Simulation summary

When F2OSb2Sr2Zr2 [I4/mmm] is calculated with HSE06 (remark: doubtful: it includes the strain energy of another functional's geometry), the formation energy from the elements is -2.4 eV atom⁻¹.
When a two-dimensional structure of Cl2PRh [P3m1] (layer number N = 1) is calculated with r2SCAN+rVV10, the formation energy from the elements is -0.9 eV atom⁻¹.
We ran r²SCAN on Al4Ga2P3Sb3 [P-4m2] and found that its formation energy from the elements is -0.4 eV atom⁻¹.
When SiGe2Sb3Te9 [Cm] is calculated with MACE-MPA-0 (machine-learned potential) (remark: doubtful: it includes the strain energy of another functional's geometry), the formation energy from the elements is -0.1 eV atom⁻¹.